First-principles data

[r²SCAN] orthorhombic ScNi6Al6 [Immm]: average net Bader charge per Sc atom = 1.52 e, average net Bader charge per Ni atom = -1.63 e, average net Bader charge per Al atom = 1.38 e